[r²SCAN+rVV10] orthorhombic BiSeCl (bismuth selenochloride) in Pnma (remark: without LO-TO splitting): highest Γ-point phonon frequency = 216 1/cm